First-principles data

With r2SCAN+U shifted to the HSE06 gap, we obtain for Ti3VO8 in C222, No. 21 a threshold energy for direct absorption of 1 per micrometer of 2.84 eV, a calculated absorption onset relative to the band gap of 0.25 eV, a threshold energy for direct absorption of 10 per micrometer of 4.50 eV, an optical absorption coefficient for vertical transitions at a wavelength of 589 nm of 0.00 per μm and a maximum theoretical PV efficiency for a 0.5-micrometer-thick absorber (direct absorption only) of 4.7 %.
With r2SCAN+U shifted to the HSE06 gap, we obtain for SrCaMnGaO5 in C2, No. 5 a threshold energy for direct absorption of 1 per micrometer of 3.15 eV, a calculated absorption onset relative to the band gap of 0.39 eV, a threshold energy for direct absorption of 10 per micrometer of 4.29 eV, an optical absorption coefficient for vertical transitions at a wavelength of 589 nm of 0.00 per μm and a maximum theoretical PV efficiency for a 0.5-micrometer-thick absorber (direct absorption only) of 2.8 %.
Calculations on AcIn(PO4)2 in P-3, No. 147 with r2SCAN shifted to the HSE06 gap yield a threshold energy for direct absorption of 1 per micrometer of 6.78 eV, a calculated absorption onset relative to the band gap of 0.50 eV, a threshold energy for direct absorption of 10 per micrometer of 7.69 eV, an optical absorption coefficient for vertical transitions at a wavelength of 589 nm of 0.00 per μm and a maximum theoretical PV efficiency for a 0.5-micrometer-thick absorber (direct absorption only) of 0.0 %.
Calculations on La2OS2 in Pnma, No. 62 with r2SCAN shifted to the HSE06 gap yield a threshold energy for direct absorption of 1 per micrometer of 3.53 eV, a calculated absorption onset relative to the band gap of 0.45 eV, a threshold energy for direct absorption of 10 per micrometer of 3.86 eV, an optical absorption coefficient for vertical transitions at a wavelength of 589 nm of 0.00 per μm and a maximum theoretical PV efficiency for a 0.5-micrometer-thick absorber (direct absorption only) of 1.5 %.
With r2SCAN shifted to the HSE06 gap, we obtain for Na4OI2 in I4/mmm a threshold energy for direct absorption of 1 per micrometer of 3.73 eV, a calculated absorption onset relative to the band gap of 0.07 eV, a threshold energy for direct absorption of 10 per micrometer of 5.14 eV, an optical absorption coefficient for vertical transitions at a wavelength of 589 nm of 0.00 per μm and a maximum theoretical PV efficiency for a 0.5-micrometer-thick absorber (direct absorption only) of 0.5 %.
Calculations on CrCl2 in Pnnm, No. 58 with r2SCAN+U shifted to the HSE06 gap yield a threshold energy for direct absorption of 1 per micrometer of 3.63 eV, a calculated absorption onset relative to the band gap of 0.11 eV, a threshold energy for direct absorption of 10 per micrometer of 3.72 eV, an optical absorption coefficient for vertical transitions at a wavelength of 589 nm of 0.00 per μm and a maximum theoretical PV efficiency for a 0.5-micrometer-thick absorber (direct absorption only) of 0.7 %.
Calculations on KBeF3 in P212121, No. 19 with r2SCAN shifted to the HSE06 gap yield a threshold energy for direct absorption of 1 per micrometer of 9.72 eV, a calculated absorption onset relative to the band gap of 0.32 eV, a threshold energy for direct absorption of 10 per micrometer of 10.40 eV, an optical absorption coefficient for vertical transitions at a wavelength of 589 nm of 0.00 per μm and a maximum theoretical PV efficiency for a 0.5-micrometer-thick absorber (direct absorption only) of 0.0 %.
Calculations on C2H3MnN9O in P21/c, No. 14 with r2SCAN+rVV10 shifted to the HSE06 gap yield a threshold energy for direct absorption of 1 per micrometer of 4.56 eV, a calculated absorption onset relative to the band gap of 0.07 eV, a threshold energy for direct absorption of 10 per micrometer of 5.19 eV, an optical absorption coefficient for vertical transitions at a wavelength of 589 nm of 0.00 per μm and a maximum theoretical PV efficiency for a 0.5-micrometer-thick absorber (direct absorption only) of 0.0 %.
Calculations on Ca2BiSbO6 in R3, No. 146 with r2SCAN shifted to the HSE06 gap yield a threshold energy for direct absorption of 1 per micrometer of 3.95 eV, a calculated absorption onset relative to the band gap of 0.31 eV, a threshold energy for direct absorption of 10 per micrometer of 4.16 eV, an optical absorption coefficient for vertical transitions at a wavelength of 589 nm of 0.00 per μm and a maximum theoretical PV efficiency for a 0.5-micrometer-thick absorber (direct absorption only) of 0.0 %.
Calculations on C7H9NO in Pc, No. 7 with r2SCAN+rVV10 shifted to the HSE06 gap yield a threshold energy for direct absorption of 1 per micrometer of 4.78 eV, a calculated absorption onset relative to the band gap of 0.09 eV, a threshold energy for direct absorption of 10 per micrometer of 4.79 eV, an optical absorption coefficient for vertical transitions at a wavelength of 589 nm of 0.00 per μm and a maximum theoretical PV efficiency for a 0.5-micrometer-thick absorber (direct absorption only) of 0.0 %.
With r2SCAN shifted to the HSE06 gap, we obtain for Cs3V5O14 in P31m, No. 157 a threshold energy for direct absorption of 1 per micrometer of 3.55 eV, a calculated absorption onset relative to the band gap of 0.08 eV, a threshold energy for direct absorption of 10 per micrometer of 3.66 eV, an optical absorption coefficient for vertical transitions at a wavelength of 589 nm of 0.00 per μm and a maximum theoretical PV efficiency for a 0.5-micrometer-thick absorber (direct absorption only) of 1.1 %.
Calculations on NaTlNpF6 in P-31c, No. 163 with r2SCAN shifted to the HSE06 gap yield a threshold energy for direct absorption of 1 per micrometer of 6.26 eV, a calculated absorption onset relative to the band gap of 2.10 eV, a threshold energy for direct absorption of 10 per micrometer of 8.09 eV, an optical absorption coefficient for vertical transitions at a wavelength of 589 nm of 0.00 per μm and a maximum theoretical PV efficiency for a 0.5-micrometer-thick absorber (direct absorption only) of 0.0 %.